First-principles data

| compound | space group | system | theory | valence band maximum below the vacuum level [eV] |
|---|---|---|---|---|
| Al₂As₃B₂Sb | Cm | (010) facet, thickness t = 9.3 Å | HSE06 | 5.26 |
| AsGaInP | P3m1 | (112̄0) facet, thickness t = 4.1 Å | PBEsol | 5.47 |